{"compound": "Fe9PtNi2", "space_group": "P4/mmm", "system": "at 5 GPa", "method": "WC", "density of states within about 0.4 eV of the Fermi energy [states/eV per atom]": 1.224, "spin polarization ratio near the Fermi energy [%]": -23.37, "max. atomic spin moment ms [Bohr magnetons]": 2.485}
{"compound": "skutterudite Ru4LaP12", "system": "under uniaxial strain of +0.5% in the [001] direction", "method": "r²SCAN", "density of states within about 0.4 eV of the Fermi energy [states/eV per atom]": 0.209, "strain energy per atom [meV per atom]": 0.318, "uniaxial stress (+ tensile, − compressive) [GPa]": 1.309}
{"compound": "trigonal Sn2Se3Te", "space_group": "P3m1", "method": "DFT-LDA", "density of states within about 0.4 eV of the Fermi energy [states/eV per atom]": 0.473}
{"compound": "trigonal ReTa2NbSe8", "space_group": "P3m1", "method": "DFT-LDA", "density of states within about 0.4 eV of the Fermi energy [states/eV per atom]": 0.672}
{"compound": "tetragonal Co8Mo3Ti", "space_group": "P-4m2", "system": "+2% biaxial strain parallel to (001)", "method": "SCAN", "density of states within about 0.4 eV of the Fermi energy [states/eV per atom]": 1.110, "spin polarization ratio near the Fermi energy [%]": -17.85, "max. atomic spin moment ms [Bohr magnetons]": 1.675}
{"compound": "Mg3CdCu2Te6", "space_group": "Pm", "method": "GGA-PBE", "remark": "doubtful", "density of states within about 0.4 eV of the Fermi energy [states/eV per atom]": 0.481}
{"compound": "trigonal AlNbTi2C2", "space_group": "P3m1", "system": "under an applied pressure of 3 GPa", "method": "GGA-PBE", "density of states within about 0.4 eV of the Fermi energy [states/eV per atom]": 0.329}
{"compound": "trigonal Cr7WN8", "space_group": "P3m1", "system": "constrained to the WMo7N8 lattice", "method": "GGA-PBE", "remark": "doubtful", "density of states within about 0.4 eV of the Fermi energy [states/eV per atom]": 0.765}
{"compound": "trigonal RuMo7N8", "space_group": "P-3m1", "system": "-1% biaxial strain parallel to (0001)", "method": "GGA-PBEsol", "density of states within about 0.4 eV of the Fermi energy [states/eV per atom]": 0.468, "strain energy per atom [meV per atom]": 4.852, "average in-plane normal stress (+ tensile, − compressive) [GPa]": -7.579}
{"compound": "orthorhombic NiCo3Si8", "space_group": "Cmmm", "system": "under an applied pressure of 15 GPa", "method": "GGA-PBE", "density of states within about 0.4 eV of the Fermi energy [states/eV per atom]": 0.235}
{"compound": "trigonal WAu8SSe6", "space_group": "P3m1", "method": "DFT-LDA", "density of states within about 0.4 eV of the Fermi energy [states/eV per atom]": 0.719}
{"compound": "triclinic W2Ta2Se7Te", "space_group": "P1", "system": "under uniaxial strain of +1.6% in the [001] direction", "method": "r²SCAN+D3(BJ)", "remark": "doubtful", "density of states within about 0.4 eV of the Fermi energy [states/eV per atom]": 0.451}
{"compound": "hexagonal SbB5P6", "space_group": "P-62m", "system": "under an applied pressure of 2 GPa", "method": "GFN1-xTB (tight binding)", "density of states within about 0.4 eV of the Fermi energy [states/eV per atom]": 0.329}
{"compound": "orthorhombic Sn2Ni8ZrBa", "space_group": "Cmmm", "method": "RPBE", "density of states within about 0.4 eV of the Fermi energy [states/eV per atom]": 0.935}
{"compound": "trigonal NbTa2N3", "space_group": "P3", "system": "under uniaxial strain of -2.4% in the [11-20] direction", "method": "RPBE", "remark": "doubtful: the average over energy may be far from the value at the Fermi level itself, and can even change the other way", "density of states within about 0.4 eV of the Fermi energy [states/eV per atom]": 0.124}
{"compound": "Se2MoO9", "space_group": "Cmmm", "method": "rSCAN", "remark": "doubtful", "density of states within about 0.4 eV of the Fermi energy [states/eV per atom]": 0.216}
{"compound": "In2GaTe2S2", "space_group": "Pm", "method": "DFT-LDA", "density of states within about 0.4 eV of the Fermi energy [states/eV per atom]": 0.278}
{"compound": "monoclinic MoWGe2Si2", "space_group": "Cm", "system": "-3% biaxial strain parallel to (010)", "method": "GGA-PBE", "density of states within about 0.4 eV of the Fermi energy [states/eV per atom]": 0.177, "strain energy per atom [meV per atom]": 37.53, "average in-plane normal stress (+ tensile, − compressive) [GPa]": -14.46}
{"compound": "orthorhombic VTi2WO8", "space_group": "C222", "method": "GGA-PBE", "density of states within about 0.4 eV of the Fermi energy [states/eV per atom]": 0.460, "spin polarization ratio near the Fermi energy [%]": 44.90, "max. atomic spin moment ms [Bohr magnetons]": 1.721}
{"compound": "Ti3Pt2CuAl6", "space_group": "Imm2", "system": "+3% biaxial strain in the (010) plane", "method": "DFT-LDA", "density of states within about 0.4 eV of the Fermi energy [states/eV per atom]": 0.546, "strain energy per atom [meV per atom]": 17.95, "average in-plane normal stress (+ tensile, − compressive) [GPa]": 6.270}
{"compound": "TaNbW2S8", "space_group": "P1", "system": "-3% biaxial strain in the (100) plane, other dimensions held", "method": "GFN1-xTB (tight binding)", "remark": "doubtful: the average over energy may be far from the value at the Fermi level itself, and can even change the other way", "density of states within about 0.4 eV of the Fermi energy [states/eV per atom]": 0.568}
{"compound": "orthorhombic NbHfN2", "space_group": "Imma", "system": "under an applied pressure of 5 GPa", "method": "GGA-PBE", "density of states within about 0.4 eV of the Fermi energy [states/eV per atom]": 0.356}
{"compound": "monoclinic ZnCoS2", "space_group": "Cm", "method": "GGA-PBEsol", "remark": "doubtful", "density of states within about 0.4 eV of the Fermi energy [states/eV per atom]": 0.585}
{"compound": "orthorhombic Hg3TlO2", "space_group": "Pmma", "method": "GGA-PBE", "density of states within about 0.4 eV of the Fermi energy [states/eV per atom]": 0.118}
{"compound": "WMo2N3", "space_group": "C2/m", "system": "+2.4% uniaxial strain along [001]", "method": "rev-vdW-DF2", "density of states within about 0.4 eV of the Fermi energy [states/eV per atom]": 0.474}
{"compound": "PtSSe", "space_group": "P3m1", "system": "+2% uniaxial strain along [1-100]", "method": "optB88-vdW", "density of states within about 0.4 eV of the Fermi energy [states/eV per atom]": 0.207}
{"compound": "cubic Pt3La3Sb4", "space_group": "I-43d", "system": "constrained to the La3Pt3Bi4 lattice", "method": "PBEsol+SOC", "density of states within about 0.4 eV of the Fermi energy [states/eV per atom]": 0.809}
{"compound": "Ru6MoSi6", "space_group": "P6/mmm", "system": "on the lattice of Ni6MoSi6", "method": "r²SCAN", "density of states within about 0.4 eV of the Fermi energy [states/eV per atom]": 0.609}
{"compound": "orthorhombic Nb3Ag2S6Te", "space_group": "Amm2", "method": "DFT-LDA", "density of states within about 0.4 eV of the Fermi energy [states/eV per atom]": 0.377}
{"compound": "monoclinic NiCo2RuSi8", "space_group": "C2/m", "system": "under an applied pressure of 12 GPa", "method": "MS2", "density of states within about 0.4 eV of the Fermi energy [states/eV per atom]": 0.308}
{"compound": "monoclinic PbZr2Si3", "space_group": "C2/m", "method": "WC", "density of states within about 0.4 eV of the Fermi energy [states/eV per atom]": 0.337}
{"compound": "monoclinic In5BN3P3", "space_group": "Cm", "method": "GGA-PBEsol", "density of states within about 0.4 eV of the Fermi energy [states/eV per atom]": 0.135}